DFT results

2H-CuInO2 in P63/mmc, Pb_In, 1 in 8 by optB86b-vdW+U (remark: doubtful) => total magnetic moment per cell 0.083 Bohr magnetons, max. atomic spin moment m_s 0.015 Bohr magnetons
Cd2Mg2Se3Te in P3m1 by HSEsol => computed widest band gap in the vicinity of the Fermi level 1.694 eV, computed HOMO-LUMO gap 1.694 eV
ClLiNY in R3m, neutral H_i, 28-atom cell by DFT (PBE) => total magnetic moment per cell 1 Bohr magnetons, max. atomic spin moment m_s 0.164 Bohr magnetons
LiCl in Immm, S substituting for Cl, under +1.5% of biaxial strain in the (110) plane, 1 in 27 by DFT (PBE) (remark: doubtful: it includes the strain energy of another functional's geometry) => ΔE_sub 3.33 eV
In2N7Sc5 in C2/m, neutral V_Sc (site 2 of 3), 42-atom cell by DFT (PBE) => mean outward displacement of first-shell atoms from the defect site 0.161 angstrom, largest atomic shift in the host crystal 0.167 angstrom
Ni, (111) face, 10.0 Å film by DFT (PBE) => DOS within ~0.2 eV of E_F 1.669 states/eV per atom, spin polarisation in the vicinity of the Fermi level -80.01 %, max. atomic spin moment m_s 0.720 Bohr magnetons
Na2PS3 in C2/m, neutral P_i, 36-atom cell by DFT (PBE) => total magnetic moment per cell 1 Bohr magnetons, max. atomic spin moment m_s 0.247 Bohr magnetons
rutile HfO2, (001) face, 14.6 Å film by HSE06@PBE => electron affinity 1.65 eV [lab value: HfO2 (phase not stated): electron affinity = 2.7 eV]